Calculated properties

| Formula | Space group | Case | Method | Remark | Q_eff (E_f + Em) for diffusion via Os vacancies at 300 °C [eV] | Q_eff (E_f + Em) for diffusion via Si vacancies at 300 °C [eV] | Ea = E_f + Em for diffusion mediated by Si antisite-vacancy pairs at 300 °C, effective value [eV] | Total effective activation energy Q for diffusion by Si_i at 300 °C, sum of interstitial formation and migration terms [eV] |
|---|---|---|---|---|---|---|---|---|
| OsSi | Pm-3m | Si-rich by 0.2 at.% | RPBE + dilute-defect thermodynamics | the same calculation in r2SCAN missed its lab check on diffusion in compounds | 4.17 | 3.81 | 3.20 | 5.14 |